First-principles data

CaF₂ (111) with a TeO₂ (110) overlayer / r²SCAN+rVV10 / work of separation: 0.351 J m⁻² / d_min (film–substrate): 2.41 Å / interfacial dipole shift: -0.700 eV
Cu₃VS₄ (100) with a Cu (100) overlayer / r²SCAN+rVV10 / d_min (film–substrate): 2.28 Å / interfacial dipole shift: -0.397 eV
HoRh (110)/ZnGa₂O₄ (110) / r²SCAN+rVV10 with HSE06 band edges (remark: this method failed a lab check: a barrier's change between two metals on one substrate; 4f levels left out) / E_c − E_F at the interface: 0.574 eV / E_F − E_v at the interface: 3.85 eV
LaTaO₄ (001)/YScO₃ (001) interface, fit 4 / r²SCAN+rVV10 with HSE06 band edges / VBO (LaTaO₄ − YScO₃): -0.306 eV / CBO (LaTaO₄ − YScO₃): -1.61 eV
Fm-3m Al(111) on Pm-3m Ni3Ge(111) / r²SCAN+rVV10 / work of separation: 3.33 J m⁻² / d_min (film–substrate): 2.35 Å / V_CPD: -0.876 eV
Li₄Hg₃Sb (I4/mmm, tetragonal) / r²SCAN+rVV10 / bulk modulus B: 34 GPa
Al₄C₃ (0001) with a Ba₂MgWO₆ (111) overlayer / r²SCAN+rVV10 / work of separation: 1.05 J m⁻² / d_min (film–substrate): 1.96 Å / interfacial dipole shift: -1.86 eV
ZnTe/Al0.4375Ga0.5625As0.3125Sb0.6875 on Hg0.25Mg0.75Se(110) / HSE06+SOC (remark: this method failed a lab check: barrier for electrons) / CBO (Al₀.₄₃₇₅Ga₀.₅₆₂₅As₀.₃₁₂₅Sb₀.₆₈₇₅ − ZnTe): -0.447 eV
Ni₂Si (100) with a NiSi (001) overlayer / r²SCAN+rVV10 / work of separation: 3.57 J m⁻² / d_min (film–substrate): 2.17 Å / V_CPD: -0.00464 eV
PaAs₂ (001)/Si₃Ge (110) [diamond structure (100)] / r²SCAN+rVV10 with HSE06 band edges (remark: this method failed a lab check: a barrier's change between two metals on one substrate) / E_c − E_F at the interface: 0.682 eV / E_F − E_v at the interface: 0.143 eV
BaCuScTe3 (Cmcm) / TASK / computed offset of the lowest direct gap above the band gap from the TASK meta-GGA: 0.24 eV
K₂O (111) with an Ag (111) overlayer / r²SCAN+rVV10 (remark: this method failed a lab check: work of separation) / work of separation: 0.483 J m⁻²